Computed values

With DFT-PBEsol, we obtain for hexagonal Au2CaPd3 (P6/mmm) a density of states within about 0.4 eV of the Fermi energy of 0.571 states/eV per atom.

With DFT-r2SCAN, we obtain for an antimony-for-molybdenum substitution (site 3 of 4) in hexagonal Mo7N8Ti (P-6m2) (doped with 14.3% antimony) a density of states within about 0.4 eV of the Fermi energy of 0.338 states/eV per atom.

With DFT-PBEsol, we obtain for Au substituting for Pt (site 2 of 2) in NbPt3 (Pmmn) (1 in 24) a density of states within about 0.4 eV of the Fermi energy of 0.581 states/eV per atom.

Measurements on CuFeO2 (R-3m) find an ordered moment of 4.4 μB (delafosite, for Fe). With DFT-r2SCAN, we obtain for 3R-CuFeO2 a density of states within about 0.4 eV of the Fermi energy of 0.242 states/eV per atom, a DOS spin polarization near E_F of -1.43 % and a maximum local spin moment of 4.102 μ_B.

With DFT-PBEsol, we obtain for a neutral calcium-on-platinum antisite in rhombohedral Ca2CuPt3 (R-3m) (24 atoms per supercell) a density of states within about 0.4 eV of the Fermi energy of 0.437 states/eV per atom.

Calculations on a palladium-for-copper substitution in orthorhombic CuPZr2 (Amm2) (site fraction 1/7) with DFT-PBEsol (remark: doubtful: it relaxed to a cell whose proportions differ from the given one's by over 8%) yield a density of states within about 0.4 eV of the Fermi energy of 0.654 states/eV per atom.

Calculations on a neutral carbon-on-aluminum antisite (next to 6 Al and 6 Hf) in trigonal Al2C2Hf3Nb (P3m1) (32 atoms per supercell) with DFT-PBEsol yield a density of states within about 0.4 eV of the Fermi energy of 0.366 states/eV per atom.

Calculations on a neutral cobalt-on-lanthanum antisite in tetragonal CoLa2MgY (P4/mmm) (30 atoms per supercell) with DFT-r2SCAN yield a density of states within about 0.4 eV of the Fermi energy of 1.058 states/eV per atom, a DOS spin polarization near E_F of -3.64 %, a total magnetic moment per cell of 0.473 μ_B and a maximum local spin moment of 2.088 μ_B.

With DFT-PBEsol, we obtain for a neutral copper vacancy defect (8-fold site) in orthorhombic Cu3Sr5 (Fmmm) (32 atoms per supercell) (remark: doubtful: it relaxed to a cell whose proportions differ from the given one's by over 8%) a density of states within about 0.4 eV of the Fermi energy of 0.738 states/eV per atom.

Calculations on tetragonal Co2LaPSi (I4mm) with DFT-HSE06 yield a density of states within about 0.4 eV of the Fermi energy of 0.362 states/eV per atom, a DOS spin polarization near E_F of -10.30 % and a maximum local spin moment of 1.183 μ_B.

With DFT-r2SCAN, we obtain for a neutral Fe vacancy (next to 6 Co and 6 Ni) in Fe3Co4Ni5 (P-4m2) (48-atom cell) a density of states within about 0.4 eV of the Fermi energy of 0.689 states/eV per atom, a DOS spin polarization near E_F of -62.68 %, a total magnetic moment per cell of 72.98 μ_B and a maximum local spin moment of 2.991 μ_B.

With r2SCAN+D3(BJ)-ATM, we obtain for a carbon-for-nitrogen substitution in orthorhombic GeNZr3 (Cmcm) (site fraction 1/6) a density of states within about 0.4 eV of the Fermi energy of 0.446 states/eV per atom.